{"formula": "HgCo2S4", "sg": "Fd-3m", "case": "compare: mixture", "xc": "LDA", "computed Kohn–Sham gap in the local-density approximation (LDA) [eV]": 0.28}
{"formula": "OsMn", "sg": "#221", "xc": "r2SCAN", "V/N [Å^3/atom]": 13.4}
{"formula": "Mg2Si2As3P", "sg": "C2", "xc": "diffusion Monte Carlo on cohesion (with LDA's fixed nodes, against r2SCAN)", "cohesive energy correction ΔE_coh from diffusion quantum Monte Carlo [eV atom⁻¹]": -0.05}
{"formula": "La3PbBiBr2", "sg": "P3m1", "case": "no spin", "xc": "r2SCAN+rVV10", "V/N [Å^3/atom]": 38.6}
{"formula": "Mo3Cr2LiO12", "sg": "#2", "xc": "r2SCAN+U", "bulk modulus B0 [GPa]": 76}
{"formula": "Li2C6H4O8S2·4H2O", "sg": "P-1", "xc": "r2SCAN+rVV10", "bulk modulus B0 [GPa]": 30}
{"formula": "Sn3RhSr3", "sg": "#44", "xc": "r2SCAN", "formation energy from the elements [eV atom⁻¹]": -0.68}
{"formula": "NaCsS", "sg": "#129", "xc": "r2SCAN", "formation energy from the elements [eV atom⁻¹]": -1.29}
{"formula": "Mn2ScB2", "sg": "#139", "case": "(114) facet", "xc": "r2SCAN", "vacuum work function [eV]": 4.01}
{"formula": "Th3Si2", "sg": "P4/mbm", "case": "(201) surface", "xc": "r2SCAN", "surface formation energy [J m-2]": 1.31}
{"formula": "Sc3RhO6", "sg": "R-3", "case": "(21-34) surface", "xc": "r2SCAN", "E_vac − E_VBM [eV]": 4.45}
{"formula": "TlSe-type thallium indium sulfide", "xc": "r2SCAN+rVV10", "formation energy from the elements [eV atom⁻¹]": -0.68}
{"formula": "Ca2BiMnO6", "sg": "P21/c", "case": "(100) surface", "xc": "r2SCAN", "surface formation energy [J m-2]": 0.72}
{"formula": "MoV3O6", "sg": "#146", "xc": "r2SCANh", "computed E_gap [eV]": 1.15}
{"formula": "AlMo3V4", "sg": "#123", "case": "double counting: fixed, bands: pbesol, kelvin: 600", "xc": "PBEsol+DMFT at 600 K with a fixed double counting", "relative DMFT spectral weight of the magnetic ions at the poorer gap edge (taken as 0 for no gap or a gap set by a wide band) [%]": 0.00}
{"formula": "CsH2AsO4", "sg": "Fdd2", "xc": "derived from the RPA on the volume (on r2SCAN's orbitals)", "mass density ρ within the random phase approximation (RPA) [g/cc]": 3.512, "experiment": "CsH2AsO4 (I-42d): density 3.53 g/cm³ (single crystal)"}
{"formula": "ScCuSe2", "sg": "#12", "xc": "r2SCAN+rVV10", "crystallographic density Dx [g/cc]": 5.42, "ΔE vs. competing phases [meV/atom]": -3, "cohesive energy Ec [eV atom⁻¹]": 4.72, "experiment": "ScCuSe2 (trigonal, P-3): density 5.39 g/cm³ (X-ray)"}
{"formula": "silver metaborate", "sg": "#9", "xc": "r2SCAN", "crystallographic density Dx [g/cc]": 4.38, "ΔE vs. competing phases [meV/atom]": 63, "cohesive energy Ec [eV atom⁻¹]": 5.31}
{"formula": "Li2CaSiSe4", "sg": "I-42m", "xc": "r2SCAN+rVV10", "rigidity modulus [GPa]": 20, "Young modulus [GPa]": 52}
{"formula": "Sc2Ni2Pb", "sg": "Cmmm", "case": "compare: mixture", "xc": "RPBE against the same mixture relaxed again", "RPBE formation energy with respect to the mixture of competing phases [meV/atom]": -15}
{"formula": "monoclinic TaBiBa2O6", "xc": "r2SCAN", "net magnetic moment μ [μB per atom]": 0.00}
{"formula": "GaSr3N3", "sg": "#176", "xc": "r2SCAN", "rigidity modulus [GPa]": 41, "Young modulus [GPa]": 103}
{"formula": "barium hexatitanate", "sg": "#2", "xc": "r2SCAN+U", "crystallographic density Dx [g/cc]": 4.55, "ΔE vs. competing phases [meV/atom]": 1}
{"formula": "TaCuAl", "sg": "Amm2", "xc": "the RPA on formation and cohesion (on r2SCAN's orbitals)", "RPA cohesive energy [eV atom⁻¹]": 5.09, "RPA formation energy [eV atom⁻¹]": -0.241}
{"formula": "Al3IrZr2", "sg": "#166", "xc": "r2SCAN", "rigidity modulus [GPa]": 99, "Young modulus [GPa]": 245}
{"formula": "MoHfP", "sg": "#189", "case": "(10-11) facet", "xc": "r2SCAN+rVV10", "surface formation energy [J m-2]": 2.97}
{"formula": "Co3Cs4F10", "sg": "#64", "xc": "HSE06", "computed direct band gap [eV]": 4.99, "crystallographic density Dx [g/cc]": 4.64, "ΔE vs. competing phases [meV/atom]": -4}
{"formula": "NaGaP", "sg": "P-3m1", "case": "(0001) surface", "xc": "r2SCAN", "surface formation energy [J m-2]": 0.14}
{"formula": "CsNa2FeO3", "sg": "Cmcm", "xc": "r2SCAN+U", "rigidity modulus [GPa]": 32, "Young modulus [GPa]": 80}
{"formula": "RuV2N", "sg": "#194", "xc": "r2SCAN+DMFT at 600 K with a fixed double counting, paramagnetic", "PM-state E_gap (DMFT) [eV]": 0.0, "DMFT quasiparticle mass enhancement m*/mb": 1.21, "Sommerfeld parameter γ per f.u. in dynamical mean-field theory (DMFT) [mJ/(mol K²)]": 6.3, "largest instantaneous local magnetic moment along one axis from DMFT [μ_B]": 1.77, "maximum persistent local magnetic moment along one axis in the paramagnetic state (DMFT) [μ_B]": 0.13}
{"formula": "Pd4Zr3Sb4", "sg": "#215", "xc": "r2SCAN", "V/N [Å^3/atom]": 23.0}
{"formula": "MgSrBaTeO6", "sg": "#216", "xc": "r2SCAN", "rigidity modulus [GPa]": 86, "Young modulus [GPa]": 212}